the relaxation of a second structure type (r2SCAN+rVV10) gives AcSb (Fm-3m) a calculated density-functional electronic gap in the B3 (zinc blende) structure of 1.53 eV.

the relaxation of a second structure type (r2SCAN) gives NaCl-type barium telluride a calculated density-functional electronic gap in the B3 (zinc blende) structure of 2.94 eV.

the relaxation of a second structure type (r2SCAN) gives rock-salt sodium fluoride (Fm$\bar{3}$m) a calculated density-functional electronic gap in the B3 (zinc blende) structure of 6.26 eV.